Computed values

At the r2SCAN level, monoclinic V₅As₂Se₂ (C2/m) shows a density of 6.25 g/cm³, an energy above competing phases of 116 meV/atom, a cohesive energy of 4.48 eV/atom and a states at Fermi level of 0.51 per eV per atom.
According to r2SCAN, the (010) facet of epsilon1-Cu₃Ge (Pmmn) (slab: large) has an adsorption energy of H by r2SCAN of -0.38 eV, an adsorption energy of CH3 by r2SCAN of 0.84 eV and an adsorption energy of H less that of CH3 by r2SCAN of -1.21 eV.
According to r2SCAN, the (101) facet of tetragonal Ga₂ZnTi (P4/mmm) has a surface energy of 1.49 J/m2.
At the r2SCAN level, the (010) facet of monoclinic Zn₈Sr₇BaO₁₆ (Pm) shows a surface energy of 1.26 J/m2.
At the r2SCAN+rVV10 level, orthorhombic AlMgAgS₃ (C222₁) shows a shear modulus of 18 GPa and a Young's modulus of 49 GPa.
According to r2SCAN, Bi16Ge2Si10O47(O2) (P1) has a hole self-trapping energy of 1.50 eV and a depth of the self-trapped hole's level of 3.01 eV.
At the r2SCAN level, orthorhombic Hf₂O₉As₂ (Cmce) shows a net magnetic moment of 0.00 μB/atom.
According to r2SCAN+rVV10, triclinic VAg₂Cs₄AsTe₈ (P1̄) has a formation energy of -0.65 eV/atom.
At the r2SCAN+U level, monoclinic FeGaAs₂O₈ (C2/m) shows a bulk modulus of 101 GPa.
According to r2SCAN, rhombohedral Mo₃Hf₁₃N₁₆ (R3m) has a shear modulus of 135 GPa and a Young's modulus of 350 GPa.
At the r2SCAN level, tetragonal Tl₂RuHf₂ (I4/mmm) shows a density of 13.38 g/cm³, a cohesive energy of 4.78 eV/atom and a states at Fermi level of 0.597 per eV per atom.
At the r2SCAN level, orthorhombic ZnMg₃O₄ (Cmmm) shows a net magnetic moment of 0.00 μB/atom.
According to HSE06, tetragonal Li₈Te₂SeS (I4/mmm) has a theoretical band gap of 3.10 eV.
According to r2SCAN, Ag18AuHg3In6 (C2/m) has a net magnetic moment of 0.00 μB/atom.
At the r2SCAN level, the (301̄) facet of monoclinic Al₂Cd₂O₅ (Cc) (remark: may be polar) shows a surface energy of 1.35 J/m2.
According to r2SCAN, the (0001) surface of KSc(CO3)2 (R-3c) has a surface energy of 0.36 J/m2.
At the r2SCAN level, orthorhombic Co₄FeGe (Cmme) shows a density of 8.79 g/cm³, an energy above competing phases of 84 meV/atom, a cohesive energy of 4.63 eV/atom and a states at Fermi level of 0.63 per eV per atom.
According to r2SCAN+U, scaled to measurement, trigonal Al₂Cd₂LiNaF₁₂ (P321) has an energy of Mn²⁺'s emission from r2SCAN+U of 2.22 eV.
At the r2SCAN level, CoPd7 (I4/mmm) shows a largest atomic moment of 2.36 μB, a magnetisation of 0.44 T, a size of the spin polarisation at Fermi level of 51 % and a lead of parallel spins over the best other order of 47 meV per magnetic atom.
At the r2SCAN level, rhombohedral Fe₂Sb (R3̄m) shows a theoretical band gap of 0.00 eV.
According to r2SCAN+rVV10, wurtzite MgTe (P6₃mc) has a density-of-states mass of the electrons of 0.19 mₑ, a density-of-states mass of the holes of 1.96 mₑ, an electrons' least distance to the next band, among the states near their edge of 0.33 eV, an electron mass in the lightest direction of 0.19 mₑ, an electron mass in the heaviest direction of 0.21 mₑ and a distance from the electrons' edge to the other spin's of 0.00 eV.
At the r2SCAN level, Nd3SiN3 (P21/m) shows a formation energy of -1.35 eV/atom.
According to PBEsol, the (0001) facet of trigonal Mo₇Li₅Si₄N₁₈ (P3m1) has a surface energy of 0.01 J/m2.
At the r2SCAN level, monoclinic Nb₃Ti₈SbO₂₆ (P2/m) shows a net magnetic moment of 0.00 μB/atom.